Simulation summary

compound, system, functional, remark, "Ga 1s binding energy shift without final-state effects, relative to the Ga average in the defect-free film [eV]", "initial-state contribution to the Ga 1s binding energy shift, referenced to the same atom with no defect present [eV]"
amorphous Ga2O3, "Ga atom (neighbours O at 1.83, 1.87 and 1.87 Å; H at 1.69 Å; nearest metal Ga at 2.99 Å; 1.69 Å from the defect) at an O vacancy holding one H (charge +1; as H on metal; the missing O was bonded to 3 Ga; nearest metals Ga at 1.7 Å, Ga at 1.9 Å, Ga at 2.8 Å, Ga at 2.9 Å and Ga at 3.2 Å)", DFT-r2SCAN, "not checked against measurements; a learned potential made the glass; without the cell's charged background, about 0.2 eV higher per unit of positive charge; with the core hole its sign may differ", 0.42, 0.43
amorphous Ga-Zn-O with Ga:Zn = 2:1, "Ga atom (bonded to 4 O; 3.28 Å from the defect) at an O vacancy holding one H (charge +1; as H on metal; the missing O was bonded to 2 Ga and 1 Zn; nearest metals Zn at 1.7 Å, Ga at 1.8 Å, Ga at 3.1 Å, Ga at 3.3 Å and Ga at 3.3 Å)", DFT-r2SCAN, "not checked against measurements; a learned potential made the glass; without the cell's charged background, about 0.2 eV higher per unit of positive charge; with the core hole its sign may differ", -0.36, 0.07
amorphous In-Ga-O with In:Ga = 1:2, "Ga atom (bonded to 5 O; to 4 O without the defect; 3.98 Å from the defect) at an O vacancy (charge 0; the missing O was bonded to 3 Ga; nearest metals Ga at 1.4 Å, Ga at 1.6 Å, Ga at 2.3 Å, In at 3.2 Å and In at 3.7 Å)", DFT-r2SCAN, not checked against measurements; a learned potential made the glass; includes a lasting rearrangement of the glass; with the core hole its sign may differ, 0.36, -0.15
amorphous Ga-Zn oxide (Ga:Zn = 5:1), "Ga atom (bonded to 4 O; 3.70 Å from the defect) at an O vacancy holding one H (charge -1; as H on metal; the missing O was bonded to 3 Ga; nearest metals Ga at 1.6 Å, Ga at 1.7 Å, Ga at 2.1 Å, Ga at 3.2 Å and Ga at 3.6 Å)", DFT-r2SCAN, "not checked against measurements; a learned potential made the glass; metals trap two of the electrons; without the cell's charged background, about 0.2 eV higher per unit of positive charge; with the core hole its sign may differ", 0.26, 0.08